According to rev-vdW-DF2, SiH$_{4}$ adsorbed on Si-precovered Ru(0001) with 11.8 Si atoms per nm² (1.02 nm² of surface per periodic cell) (remark: an adsorbed state may be short-lived; the layer has a lower arrangement that the search missed) has a longest Si-H bond length within the adsorbate of 1.50 Å.

At the rev-vdW-DF2 level, SiH3N(C(CH3)(NCH3))(CH3) adsorbed on Cu(111) (remark: some starts fell apart, so it may be short-lived) shows a longest Si-H bond length within the adsorbate of 1.66 Å.

At the rev-vdW-DF2 level, SiH$_{3}$N(CH$_{3}$)$_{2}$ adsorbed on the Co/Si termination of CoSi(100) (remark: some starts fell apart, so it may be short-lived) shows a longest Si-H bond length within the adsorbate of 1.81 Å.

According to rev-vdW-DF2, SiH4 adsorbed on Ni/Si-terminated NiSi(111) precovered with 0.6 iPr-dad per nm² (1.54 nm² cell, iPr-dad: 1,4-diisopropyl-1,4-diazabutadiene) has a longest Si-H bond length within the adsorbate of 1.50 Å.